CaRhIn<sub>5</sub> intermetallic (P4/mmm, no. 123) by r2SCAN => elastic constant (C11) 120 GPa, elastic constant (C12) 32.7 GPa, elastic constant (C13) 43.0 GPa, elastic constant (C33) 102 GPa, elastic constant (C44) 36.3 GPa, elastic constant (C66) 29.9 GPa
C<sub>18</sub>H<sub>18</sub>N<sub>2</sub>S<sub>2</sub> (Cc, no. 9) by r2SCAN+rVV10 => electron density of states mass 3.0 m_e, effective density of conduction states at 300 K 1.3e+20 per cm³, distance to the next conduction band 0.09 eV, hole mass 13 m_e, hole density of states mass 8.7 m_e, effective density of valence states at 300 K 6.4e+20 per cm³
TaVSn intermetallic (I4mm, no. 107) by r2SCAN => electrons per atom (filled shells, Sn 5p) 2.9, band centre from the Fermi level (filled shells, Sn 5p) -3.80 eV
SiO<sub>2</sub> (P2<sub>1</sub>/c, no. 14) by HSE06 => calculated band gap 7.56 eV; vs measured: SiO2 (amorphous, fused silica): band gap 9.0 eV (298 K)
Cu<sub>2</sub>Ge<sub>2</sub>As<sub>3</sub>P (C2, no. 5) by r2SCAN => elastic constant (C46) -4.7 GPa
LiTiP<sub>2</sub>O<sub>7</sub> (P2<sub>1</sub>, no. 4) by r2SCAN+U => magnetisation 0.087 T
iron chromium vanadium oxide (FeCrV<sub>4</sub>O<sub>12</sub>) (C2, no. 5) by r2SCAN+U => electrons per atom (filled shells, Fe 3d) 5.6, band centre from the valence band top (filled shells, Fe 3d) -6.87 eV, electrons per atom (filled shells, Cr 3d) 4.0, band centre from the valence band top (filled shells, Cr 3d) -2.81 eV, electrons per atom (filled shells, V 3d) 2.9, band centre from the valence band top (filled shells, V 3d) -4.27 eV
Zr<sub>2</sub>Zn<sub>3</sub>Ga<sub>3</sub> intermetallic (Pmmm, no. 47) by r2SCAN => interband ε2 (3 eV) 22, interband ε2 (5 eV) 12